We ran PBEsol on r²SCAN+rVV10 geometries on an unsupported (100) nanosheet comprising 8 cationic layers of t-Hf₀.₅Zr₀.₅O₂ (P42/nmc) (indexed with a 3.6 × 3.6 × 5.2 Å unit cell, Hf and Zr alternating plane by plane, on every face 1 × (3 O substituted by 2 N) per 37 Å² cell) (remark: not checked against measurements) and found that its parent-crystal ΔE vs. bulk monoclinic (P21/c) is 106.7 meV per cation.